Simulation summary

- Rh(111) (clean surface), I atom (in I3Ti; bonded to Ti, and to 3 Rh of the surface; one of 2 alike) of reacted TiI4 (split into I3Ti (on Rh) and I (on Rh)), at a coverage of 1.01/nm²: r²SCAN+rVV10 (remark: other products may be lower) length of the I–Ti bond 3.01 Å, distance from I to the nearest surface Rh atom 2.68 Å, maximum bond length r_max(I–Rh_surf) 2.88 Å, height h above the top non-H atom of the adsorbate-free slab 2.3 Å